DFT results

r²SCAN with spin–orbit coupling predicts that Mn₂FeAuN (P4/mmm, #123) has an orbital moments (spins along c, Mn) of 0.010 μB, an orbital moments (spins along c, Fe) of 0.037 μB, an orbital moments (spins along c, Au) of 0.066 μB, an orbital moments (spins along a, Mn) of 0.019 μB and an orbital moments (spins along a, Fe) of 0.057 μB.

r2SCAN gives the 197Au Mössbauer parameters of Ho₅Au₂Sb (I4/mcm, #140) a quadrupole splitting (Au) of -1.91 mm/s, a field gradient Vzz (Au) of -16.7 ×10²¹ V/m² and a field gradient's asymmetry (Au) of 0.70.

r2SCAN predicts that a dilute Sn impurity in MoP (P6̄m2, #187) (remark: it replaces P) has a strongest binding with a neighbouring vacancy of 1.20 eV.

HSE06 with spin–orbit coupling gives p-type conduction in Sr₂LaTaO₆ (P2₁/c, #14) (remark: The holes are so heavy that they may hop rather than move in bands, which the calculation assumes) a highest power factor over relaxation time (300 K) of 15 ×10¹⁰ W/(m K² s), a highest power factor over relaxation time (600 K) of 18 ×10¹⁰ W/(m K² s) and a highest power factor over relaxation time (900 K) of 20 ×10¹⁰ W/(m K² s).